DFT results

At the HSE06 hybrid DFT level, a (100)-oriented surface of Ca1 Mg1 Sb1 in I4/mmm (8.8-Å-thick slab) shows an electron affinity of 3.62 eV.
According to MACE-MPA-0 (machine-learned potential), Al3 Cu1 Fe2 in P4/mmm has a ΔHf of -0.32 eV atom⁻¹.
According to PET-OMat-S (machine-learned potential), CoIrCu4In6 in C2/m (remark: doubtful: the cell and its end members may not have kept one structure) has an excess enthalpy over a mechanical mixture of P-3m1 CoCu2In3 and P-3m1 IrCu2In3 of 2.103 meV/atom.
According to rMS-RPBEl, a neutral Pb-on-Sc antisite defect (PbSc) in full-Heusler ScPd2Pb (simulation box of 32 atoms) has a D(E) averaged from about 0.4 eV below to about 0.4 eV above EF of 0.454 states/eV per atom.